Calculated properties

r²SCAN gives Sr4Pd4Al (space group P42/n) a hyperbolic bandwidth of 0.00 eV and a mean imaginary dielectric constant ε₂ due to interband transitions at wavelengths of 800 to 2500 nm of 31. r²SCAN gives Ca2CoRh2Ir2B4 (space group Fmmm) a N(E_F) with SOC of 0.42 per eV per atom and an E_coh with spin-orbit coupling of 5.75 eV/atom.